DFT results

Task: estimate the G₀W₀@r²SCAN result for 1T-TiSe₂ (space group P-3m1).
Answer: inelastic lifetime τ of 2 eV holes in the G0W0 approximation 6.8 fs and G0W0 hole inelastic mean free path at 2 eV 3.3 nm

Q: What does G₀W₀@r²SCAN give for AlB2-type ZrB₂ (remark: a lower bound)?
A: The inelastic lifetime τ of 2 eV holes in the G0W0 approximation is 32.9 fs and the G0W0 hole inelastic mean free path at 2 eV is 20.2 nm.